Calculated properties

We ran HSE06-D3(BJ)//r²SCAN+rVV10 with a CCSD(T) cluster correction on the etch step (*O)2SiF2 + Cl(g) → (*O)SiClF2 + *O• (Cl• breaking the Si-O back bond, from the Si side) on α-quartz SiO2(0001) carrying 9.7 F per nm² (surface unit cell of 1.44 nm²) (remark: this method missed its lab check on barriers; semilocal DFT tends to lower or remove radicals' barriers) and found that its ΔE‡ relative to the adsorbed state is 2.04 eV, its reverse barrier is 0.42 eV and its highest overall barrier between any state and a later state on the energy profile is 2.04 eV.